Task: estimate the DFT (r2SCAN) result for MAX-phase Ti2GaN.
Answer: photon-energy span of the hyperbolic band 0.00 eV, C* (CIE L*C*h) 4, CIELAB L* 79, a* (redness/greenness) -4, CIELAB yellow-blue coordinate b* 2 and smallest principal value of ħω_p 3.60 eV

Task: estimate the DFT (r2SCAN) result for ThHf2W2Al18 [No. 227].
Answer: photon-energy span of the hyperbolic band 0.00 eV, C* (CIE L*C*h) 2, CIELAB L* 81, a* (redness/greenness) 2, CIELAB yellow-blue coordinate b* -1 and smallest principal value of ħω_p 1.86 eV

Task: estimate the DFT (r2SCAN) result for Sc2Rh6C [Fm-3m].
Answer: photon-energy span of the hyperbolic band 0.00 eV, C* (CIE L*C*h) 4, CIELAB L* 78, a* (redness/greenness) -3, CIELAB yellow-blue coordinate b* -3 and smallest principal value of ħω_p 5.18 eV

Task: estimate the DFT (r2SCAN) result for ScCoP [No. 62].
Answer: photon-energy span of the hyperbolic band 0.00 eV, C* (CIE L*C*h) 4, CIELAB L* 76, a* (redness/greenness) -1, CIELAB yellow-blue coordinate b* 4 and smallest principal value of ħω_p 1.57 eV